Calculated properties

CeOs4B4 [P42/n]; r2SCAN; enthalpy of formation: -0.47 eV/atom